Computed values

DFT-r2SCAN run on La-Cu-Sn compound La4CuSn8 [Pmm2] finished: La 5d orbital occupancy per atom = 2.2, occupied La 5d band centre relative to E_F = -1.87 eV, La 4f orbital occupancy per atom = 0.1, occupied La 4f band centre relative to E_F = -1.31 eV, Cu 3d orbital occupancy per atom = 9.7, occupied Cu 3d band centre relative to E_F = -3.39 eV